In2Al3P5 (space group Imm2), (100)-oriented surface, film thickness 4.0 Å by RPBE+D3(BJ) → calculated E_gap 2.2 eV
SnGeSi4 (space group Imm2) by PBE → calculated E_gap 0.3 eV
Si2GeN4 (space group P21/m), (010) surface, 4.4 Å film by HSE06@PBE → calculated E_gap 1.9 eV
cubic TaC, (110)-oriented surface, film thickness 14.3 Å by LDA → calculated E_gap 0.0 eV
SnGeO4 (space group Cmmm), (100)-oriented surface, film thickness 12.9 Å by revTPSS → calculated E_gap 1.0 eV
ordered chalcopyrite ZnSnP2 by HSE06@PBE → calculated E_gap 1.7 eV; vs lab value: band gap = 1.45 eV (chalcopyrite, 300 K, direct, undoped)
AlCu2InO4 (space group P-3m1), (11-20)-oriented surface, film thickness 4.7 Å by r2SCAN → calculated E_gap 0.6 eV
WMoTe4 (space group C2/m), sheet, 1 layer by GLLB-SC → calculated E_gap 1.6 eV